HfVMo2N4 (Pmm2, orthorhombic); SevenNet-0 (machine-learned potential); lowest optical phonon at the zone centre (negative if imaginary): -111.0 cm⁻¹
CsCl-type NiAl, under uniaxial strain of +1.2% in the [001] direction; PBEsol; lowest optical phonon at the zone centre (negative if imaginary): 301.1 cm⁻¹
wurtzite CdO (P63mc); SevenNet-0 (machine-learned potential); lowest optical phonon at the zone centre (negative if imaginary): 52.43 cm⁻¹
tetragonal PbTiO3; PBEsol; lowest optical phonon at the zone centre (negative if imaginary): 89.31 cm⁻¹; mean electronic relative permittivity: 7.186; long-wavelength refractive index (mean over directions): 2.681; birefringence (extraordinary less ordinary index): -0.109 [experimental value: electronic permittivity 7 (300 K), refractive index 2.668 (ceramic, at 633 nm)]
RbVCl3 (P6_3/mmc, hexagonal), (0001)-plane biaxial strain: +2.25%; LDA; lowest optical phonon at the zone centre (negative if imaginary): 32.45 cm⁻¹
SbInSe2Te, atomically thin sheet, biaxial in-plane strain ε = +1%; PET-OMAD-S (machine-learned potential); lowest optical phonon at the zone centre (negative if imaginary): 31.07 cm⁻¹
α-quartz SiO2 (P3121), +2.25% biaxial strain in the (0001) plane, other dimensions held; PBEsol; lowest optical phonon at the zone centre (negative if imaginary): 104.7 cm⁻¹
Fe6Al2C (P4/mmm, tetragonal); MACE-MPA-0 (machine-learned potential); lowest optical phonon at the zone centre (negative if imaginary): 157.4 cm⁻¹